Ce$_2$Cl$_2$O$_7$Ta$_2$ (C2/m) by r2SCAN+U → electron mass (along b) 1.1 m_e, electron mass (at 2° from c) 9.6 m_e, electron mass (at 2° from the normal to the bc plane) 22 m_e
BaF$_6$NaPd (C2) by r2SCAN → electron mass (along [101]) 5.5 m_e
N$_4$NdPmPr$_2$ (P2/m) by r2SCAN → electron mass (at 2° from [10−1]) 0.12 m_e, electron mass (across that direction) 0.11 m_e
Ba$_2$HO$_{10}$Ru$_3$ (P2$_1$2$_1$2$_1$) by r2SCAN → electron mass (along a) 0.66 m_e, electron mass (along b) 8.0 m_e, electron mass (along c) 38 m_e